First-principles data

PBEsol predicts that interfacial diffusion of Sc at the Ru(0001)/TiN(111) coincidence interface with Ti-terminated TiN (matched at 16:13 surface cells, rotated by 13.9°, TiN strained by 0.3% and 0.3%) (remark: the same calculation in r2SCAN missed its lab check; an idealized interface) has a Sc_Ru–V_Ru pair migration barrier along [2-1-10] of 2.72 eV and a Sc_Ru–V_Ru pair migration barrier along [01-10] of 2.72 eV.
r2SCAN predicts that (Y, P):HfO2, antipolar orthorhombic Pbca, Y/(all cations) = 6.25%, P/(all cations) = 6.25% (stress-free, one quasi-random Hf28Y2P2O64 cell) (remark: not checked against measurements) has a minimum pseudocubic lattice parameter of 5.082 Å, an intermediate-length cell edge in the pseudocubic setting of 5.088 Å and a largest of the three pseudocubic cell lengths of 5.236 Å.
PBEsol ΔSCF on HSE06 geometries predicts that an O atom (bonded to 2 Al at 1.68 to 1.74 Å with an angle of 125°; 2.1 Å from the defect's centre; 1.7 Å into the amorphous Al2O3 from the interface) at an O vacancy (charge +2; 0.5 Å into the amorphous Al2O3 from the interface) in a stack of amorphous Al2O3 on amorphous SiO2 (remark: atoms' shifts narrowly missed their lab check; one small model of the interface; includes a wider rearrangement of the stack) has an E_B(O 1s, with defect) − E_B(O 1s, same atom without defect) of -1.45 eV, an initial-state contribution to the O 1s core-level shift relative to the same atom without the defect of -1.23 eV and an O 1s ΔBE, final-state part (with defect minus without, same atom) of -0.22 eV.
HSE06 predicts that vanadium replacing Ti in anatase titanium dioxide (charge +2, spin 1/2, about C1 symmetry, nucleus: O with 1 V at 1.79 Å and 2 Ti at 2.08 to 2.10 Å, 2.62 Å from the atom with the most spin) (remark: a lower, rearranged state exists) has a site-projected net spin of p character (PAW sphere) of 0.041 electrons.